Simulation summary

## monoclinic Ca$_4$PI$_5$ in C2/m
DFT (r2SCAN) results
direction-averaged hole mass m$_h$ (harmonic mean): 0.909 m_0
Hill-averaged shear modulus G$_H$: 13.59 GPa
Young's modulus (Voigt–Reuss–Hill average): 33.32 GPa
Poisson's ratio (Voigt–Reuss–Hill average): 0.226
polycrystalline longitudinal elastic wave velocity v$_l$: 3.182 km s⁻¹

## orthorhombic Sr$_2$K$_2$AsPO$_8$ in Amm2
r2SCAN+D3(BJ) results
remark: doubtful
direction-averaged hole mass m$_h$ (harmonic mean): 6.649 m_0